CsYbS2 [R-3m], (11-20) surface, 7.9 Å film by SCAN+rVV10 (remark: 4f levels left out) => electron affinity 1.6 eV
BiSb3S2Te4 [Pm], sheet, 2 layers by r2SCAN+D4 (remark: doubtful) => electron affinity 4.2 eV
Sn₂PtSe₆ [P3̄1m], freestanding sheet, 2 layers by r2SCAN+rVV10 => electron affinity 4.7 eV
ZrPtSSe3, sheet by DFT (r2SCAN) (remark: doubtful) => electron affinity 4.8 eV
(010)-oriented MgBe₂Se₃ surface [Cc], 11.5 Å film by HSEsol => electron affinity 2.8 eV
MgCd2SSe2 [Cmc21], (010) surface, 10.9 Å film by PBEsol+D3 => electron affinity 4.3 eV
B2S2O9, sheet by DFT (r2SCAN) => electron affinity 2.3 eV
(100)-oriented HgTl₄S₂ surface [P1̄], 11.6 Å film by vdW-DF-C09 => electron affinity 3.2 eV
AgBS₂, thin (001)-oriented layer, about 9 Å thick (on the ordered crystal's own axes) by TASK => electron affinity 3.5 eV
(112̄0)-oriented Ga₄AlP₃As₂ surface [R3m], 3.9 Å film by DFT-LDA => electron affinity 4.0 eV
W₂SnS₄Se₂ [Cm], freestanding sheet, 1 layer by DFT-LDA (remark: doubtful) => electron affinity 5.4 eV
Zr₂Sn₃Se₁₀ [C2/m], freestanding sheet, 2 layers by rVV10 => electron affinity 5.5 eV
SnGeIn4Te8 [C2/m], sheet, 2 layers by DFT (r2SCAN) => electron affinity 5.0 eV
InPO₄ (indium orthophosphate) [I4̄], (100) surface plane, 7.8 Å film by HSE12s => electron affinity 4.4 eV
Hf2SSe3, sheet by DFT (PBEsol) => electron affinity 5.1 eV
GaTaO4 [Pnc2], (110) surface, 8.5 Å film by DFT (PBEsol) => electron affinity 5.1 eV
(100)-oriented Cs₂AgAuCl₆ surface [I4/mmm], 7.2 Å film by hybrid DFT (HSE06) => electron affinity 4.7 eV
(010)-oriented IrIn₂BiO₈ surface [Cmmm], 6.9 Å film by r2SCAN+rVV10 (remark: not the ground state) => electron affinity 6.2 eV
(001)-oriented RbAgS₃ surface [C2/c], 7.0 Å film by DFT (r2SCAN) => electron affinity 3.0 eV
TlCdSb, thin (010)-oriented layer, about 10 Å thick by HISS+SOC (remark: doubtful: this k-mesh is coarse for a metal) => electron affinity 3.9 eV
(110)-oriented InGa₂Al₂N₅ surface [I4mm], 4.3 Å film by DFT-LDA => electron affinity 4.0 eV
(110)-oriented InBN₂ surface [I4̄2d], 7.9 Å film by DFT (r2SCAN) => electron affinity 4.1 eV
MoTe₂ (molybdenum(IV) telluride), freestanding sheet by DFT (r2SCAN) => electron affinity 3.9 eV
(100)-oriented Pb₂AuI₇ surface [P1̄], 17.3 Å film by DFT (r2SCAN) => electron affinity 5.0 eV
InGa4AsSb4 [Imm2], (100) surface, 6.5 Å film by DFT (r2SCAN) => electron affinity 4.6 eV
(010)-oriented Ga₃P₂As surface [Cc], 11.7 Å film by DFT (r2SCAN) => electron affinity 4.1 eV
NiO2, sheet by DFT (r2SCAN) => electron affinity 6.9 eV
(112̄0)-oriented Mg₂STe surface [R3m], 6.4 Å film by PBEsol+SOC => electron affinity 3.2 eV
(112̄0)-oriented CsSnSbBr₆ surface [P312], 3.7 Å film by DFT (PBEsol) => electron affinity 3.7 eV
Hf₃TiS₅Se₃ [Cm], freestanding sheet, 1 layer by HSEsol (remark: doubtful) => electron affinity 5.2 eV
HfTiS₄, freestanding sheet by DFT (r2SCAN) => electron affinity 5.7 eV
(010)-oriented CdGePAs surface [Cc], 16.5 Å film by DFT-LDA => electron affinity 4.6 eV